Computed values

PBEsol predicts that Ge2Si5C in P3m1 has a volume per atom of 18.0 Å³/atom. In the lab, unstrained In2O3 (cubic, Ia-3) shows a band gap of 2.8 eV (direct). PBEsol predicts that In2O3 in C2/m (-1.5% biaxial strain in the (001) plane) has a computed band gap of 0.70 eV. BEEF-vdW predicts that Ni3PtAg5 in Imm2, No. 44 (spin-paired calculation) has a N(E) within ~0.4 eV of EF of 1.085 states/eV per atom. PET-MAD-S 1.6 (machine-learned potential) predicts that Pd2CuSn4 in R-3m, No. 166 (under biaxial strain of +2% in the (11-20) plane) has a volume per atom of 21.1 Å³/atom. PBEsol gives K5AgO2Te in P4/mmm, No. 123 an electron effective mass m* of 0.55 m_0. LDA predicts that Ni3S4 in C2/m has a N(E) within ~0.2 eV of EF of 0.547 states/eV per atom. PBEsol predicts that Pb2SrCaTe4 in P2/m, No. 10 has a volume per atom of 33.9 Å³/atom. LDA predicts that Fe5GaSn2 in I4/mmm, No. 139 (remark: doubtful: it relaxed to a cell whose proportions differ from the given one's by over 8%) has an elastic tensor component C13 of 167.3 GPa, an elastic tensor component C33 of 301.2 GPa, an elastic tensor component C44 of 131.0 GPa, a maximum site-projected spin moment of 2.466 μ_B, an E_MAE (easy axis > 0) of -0.022 meV/atom and a uniaxial magnetocrystalline anisotropy constant Ku (positive for easy axis) of -0.281 MJ/m³. PBEsol predicts that Zr2YSe4 in P2/m has a N(E) within ~0.2 eV of EF of 0.485 states/eV per atom. vdW-DF-cx gives rock-salt stannous telluride (uniaxial strain ε = +1% along [111]) a strain energy per atom of 0.315 meV/atom and a stress along the uniaxial loading direction (positive for tension) of 0.296 GPa. HSEsol predicts that WCoNi2Al4 in P4/mmm, No. 123 has a N(E) within ~0.2 eV of EF of 0.200 states/eV per atom, a spin polarization P close to the Fermi level of 26.99 % and a maximum site-projected spin moment of 1.707 μ_B. SevenNet-0 (machine-learned potential) predicts that ScHf2VC4 in P2/m, No. 10 (under biaxial strain of -4.5% in the (010) plane) has a volume per atom of 11.1 Å³/atom. PET-MAD-S 1.6 (machine-learned potential) gives TiRh2Al5 in Cm, No. 8 (uniaxial strain ε = -0.8% along [001]) a volume per atom of 15.0 Å³/atom. HISS gives A15 Cr3Rh (under biaxial strain of -1% in the (001) plane) a volume per atom of 11.7 Å³/atom. GW (G₀W₀@r2SCAN) gives AlGa3S4Cl4 in Cm, No. 8 a computed direct gap Eg,dir of 5.631 eV. r2SCAN predicts that Sn2MnSe3S3 in Cm, No. 8 has a computed band gap of 0.27 eV.